First-principles data

## Na2HPO4·H2O [#2]
r2SCAN meta-GGA results
EFG tensor eigenvalue V_zz for P: 4.96 ×10²¹ V/m²
P-site field-gradient asymmetry parameter: 0.33

## CoMnTeO6 [P42nm]
r2SCAN+U results
shear modulus μ: 101 GPa
tensile modulus: 261 GPa
Poisson's ratio: 0.29
crystal density: 5.98 g/cc
bulk modulus −V(∂P/∂V): 201 GPa
universal elastic anisotropy index: 1.2

## Sn2Ni3CuS8 [#44]
r2SCAN meta-GGA results
magnetization: 0.046 T
spin polarisation at the Fermi level: 100 %

## defect chalcopyrite HgIn2Te4 [I-4]
r2SCAN+rVV10 results
shear modulus μ: 14.8 GPa
tensile modulus: 38.0 GPa
Poisson's ratio: 0.28
crystal density: 6.35 g/cc
bulk modulus −V(∂P/∂V): 29.0 GPa
universal elastic anisotropy index: 0.97
experimental value: density = 6.3 g/cm³ (defect chalcopyrite, structure assignment uncertain); HgIn2Te4 (defect stannite, I-42m): bulk modulus = 29.9 GPa (single crystal, 77 K or room temperature, ultrasonic pulse superposition)

## InPtRh2Sc4 [#166]
r2SCAN meta-GGA results
DOS at the Fermi level: 0.55 per eV per atom

## Ti3PtN [R-3c]
r2SCAN meta-GGA results
Ti 3d contribution to N(E_F) in states per eV per Ti atom: 0.77
Pt 5d contribution to N(E_F) in states per eV per Pt atom: 0.23
N 2p contribution to N(E_F) in states per eV per N atom: 0.033

## BaBi2S4 [Cmcm]
r2SCAN+rVV10 results
formation energy from the elements: -1.05 eV/atom

## Sn3NiF9 [#9]
r2SCAN+U results
electron occupation of the 3d subshell per nickel atom: 8.1
occupied Ni 3d band center relative to the valence band maximum: -3.36 eV
electron occupation of the 5s subshell per tin atom: 1.6
occupied Sn 5s band center relative to the valence band maximum: -3.79 eV
electron occupation of the 5p subshell per tin atom: 0.8
occupied Sn 5p band center relative to the valence band maximum: -4.27 eV

## Zn5AuMg6 [#10]
r2SCAN meta-GGA results
mean net atomic charge of Mg from Bader analysis: 1.56 e
mean net atomic charge of Au from Bader analysis: -2.39 e
mean net atomic charge of Zn from Bader analysis: -1.39 e

## CaZnSi [P63/mmc]
r2SCAN meta-GGA results
DOS at the Fermi level: 0.26 per eV per atom

## InBiBa2Se5 [#36]
r2SCAN+rVV10 results
B/G ratio: 1.95
longitudinal elastic wave velocity (v_l): 3.37 km s⁻¹
shear wave velocity: 1.86 km s⁻¹
average sound velocity: 2.07 km s⁻¹
Debye temperature: 198 K
minimum lattice thermal conductivity: 0.41 W/mK

## SiO2 [#64]
r2SCAN meta-GGA results
splitting of the top two valence bands: 0.00 eV

## GaAg2Mg5 [#55]
r2SCAN meta-GGA results
Ag 4d contribution to N(E_F) in states per eV per Ag atom: 0.029
Ga 4s contribution to N(E_F) in states per eV per Ga atom: 0.058
Ga 4p contribution to N(E_F) in states per eV per Ga atom: 0.46

## Sr2Pd3Si5 [Ibam]
r2SCAN meta-GGA results
unscreened plasma frequency: 3.43 eV
RMS Fermi velocity: 5.00 ×10⁵ m/s
electrical resistivity times electron MFP: 22.3 ×10⁻¹⁶ Ω m²
lowest free-carrier plasma energy: 2.91 eV
maximum Drude plasma frequency: 3.68 eV
ρλ along the most favorable axis: 19.3 ×10⁻¹⁶ Ω m²

## Pb2Cs2Te2Se [#12]
r2SCAN+rVV10 results
hole effective mass along b: 0.34 m_0
hole band mass in a direction inclined at 8° to [100]: 0.97 m_0
valence-band hole effective mass at an angle of 8° to the reciprocal axis c*: 2.2 m_0

## V4MgO8 [#6]
r2SCAN+U results
N_V (300 K): 1e+20 cm⁻³
VB1–VB2 splitting in the spin channel of the VBM: 0.33 eV
energy separation between the spin-up and spin-down valence-band maxima: 2.39 eV

## AgSi2BO6 [#15]
HSE06 hybrid DFT results
calculated minimum direct band gap: 4.86 eV
calculated band gap including spin-orbit coupling: 4.52 eV

## BaAu4Sn [Cmcm]
r2SCAN meta-GGA results
EFG tensor eigenvalue V_zz for Ba: -2.25 ×10²¹ V/m²
Ba-site field-gradient asymmetry parameter: 0.39
modulus of the barium nuclear quadrupole coupling e²Qq/h: 12.9 MHz
highest Ba NQR frequency: 6.59 MHz

## Y3Cu4B4C3 [I4/mmm]
r2SCAN meta-GGA results
remark: metallic, and in good metals electrons carry most of the heat
B/G ratio: 1.89
longitudinal elastic wave velocity (v_l): 6.61 km s⁻¹
shear wave velocity: 3.68 km s⁻¹
average sound velocity: 4.10 km s⁻¹
Debye temperature: 532 K
minimum lattice thermal conductivity: 1.5 W/mK

## CuNiMnTe3 [P21/m]
r2SCAN+rVV10 results
Ni-projected spin moment magnitude from a calculation with spin-orbit coupling: 0.66 μ_B
Mn-projected spin moment magnitude from a calculation with spin-orbit coupling: 3.84 μ_B
net spin moment μ_S from a spin-orbit calculation: 2.80 μB per formula unit

## MgCrPuO6 [P21/c]
r2SCAN meta-GGA results
ΔE_hull: 191 meV/atom
cohesive energy of the solid: 5.35 eV/atom
crystal density: 6.45 g/cc
formation enthalpy with spin-orbit coupling: -2.550 eV/atom

## AlCuIrSc [#216]
r2SCAN meta-GGA results
mean net atomic charge of Sc from Bader analysis: 1.57 e
mean net atomic charge of Ir from Bader analysis: -2.68 e
mean net atomic charge of Cu from Bader analysis: -0.56 e
mean net atomic charge of Al from Bader analysis: 1.67 e

## Al9Nb3Ti4 [#123]
r2SCAN meta-GGA results
mean Bader atomic volume of titanium: 11.8 Å³
mean Bader atomic volume of niobium: 20.1 Å³
mean Bader atomic volume of aluminum: 16.8 Å³

## CoPt9Cu2 [P4/mmm]
r2SCAN meta-GGA results
density of states at the Fermi level with spin-orbit coupling: 0.80 per eV per atom
spin-orbit-corrected cohesive energy E_coh: 5.02 eV/atom